First-principles data

TaFeCo4 (P4/mmm)
functional: r2SCAN
density ρ: 10.57 g/cm³
cohesion energy: 5.33 eV per atom
Fermi-level density of states: 0.643 per eV per atom

Cs5SnP3 (P21/c)
functional: r²SCAN+rVV10
modulus of rigidity: 9.8 GPa
E-modulus: 25.2 GPa

MgZnTe2 (I-42d), wavelength: 355, thickness: 2000, diameter: 80, bias: 5, gap: HSE06, bands: semilocal, shift: 0.91
functional: AMSET (on r²SCAN's bands)
remark: with an input set by hand
electron mobility (μe) in the PD: 329.5 cm²/(V s)
photodiode hole mobility μh: 39.3 cm²/(V s)

Li2Ba6AgRe3N12 (P21/m)
functional: r2SCAN
V/N: 18 A^3/atom